Computed values

## Ga2Ir2MgY [P-3m1, trigonal]
r²SCAN results
ω_p: 3.78 eV
v_F,rms: 6.70 ×10⁵ m/s
figure of merit ρ_0λ: 24.5 ×10⁻¹⁶ Ω m²
ħω_p,min: 1.96 eV
maximum Drude plasma frequency: 4.42 eV
figure of merit ρλ along the optimal transport axis: 18.5 ×10⁻¹⁶ Ω m²

## ThCe3Rb4S8 [R-3m, rhombohedral]
HSE06 results
calculated energy gap: 0.0 eV

## Rh6YSb4 [P-6m2, hexagonal]
r²SCAN results
DOS at the Fermi level (SOC included): 0.50 per eV per atom

## SnCaGe [P3m1, trigonal]
r²SCAN results
CIE 1976 lightness: 77
a* (CIELAB colour): -4
b*: -1
metric chroma C*_ab: 4

## Fr2AgAuCl6 [I4/mmm]
r2SCAN+rVV10 results
hole eff. mass (ab plane): 0.48 mₑ
hole effective mass along [001]: 0.52 mₑ

## PdScY2 [P4/mmm, tetragonal]
r²SCAN results
Curie point: 393 K
mean-field estimate of the ordering temperature: 654 K
T_CW: 654 K
bandwidth of spin-wave excitations: 373 meV

## ZnMn3O7 [R-3]
r2SCAN+U results
average Zn Bader charge: 1.40 e
average Mn Bader charge: 2.00 e
average O Bader charge: -1.06 e

## InCs2Br5 [I4mm, tetragonal]
r2SCAN+rVV10 results
formation energy from the elements: -1.6 eV atom⁻¹

## NaSb2F7·H2O [P21/c, monoclinic]
r²SCAN results
shortest O–H distance: 0.97 Å
shortest H–F distance: 1.72 Å
shortest Sb–F distance: 1.94 Å
shortest Na–F distance: 2.28 Å

## Sc3Ni4As4 [Immm]
r²SCAN results
shear modulus μ: 73.0 GPa
modulus of elasticity in tension: 186 GPa
Poisson's ratio: 0.28
density ρ: 6.81 g/cm³
B: 138 GPa
A^U: 0.25

## NiSc3Ge2 [Pnma, orthorhombic]
r²SCAN results
bulk resistivity times mean free path along the axis where the product is largest: 61.9 ×10⁻¹⁶ Ω m²

## InRu6Zr5 [Immm, orthorhombic]
r²SCAN results
Zr 4d orbital occupancy per atom: 2.9
normalized first moment of the occupied Zr 4d projected density of states about E_F: -2.70 eV
Ru 4d orbital occupancy per atom: 7.4
normalized first moment of the occupied Ru 4d projected density of states about E_F: -2.38 eV
In 5s orbital occupancy per atom: 1.1
normalized first moment of the occupied In 5s projected density of states about E_F: -6.60 eV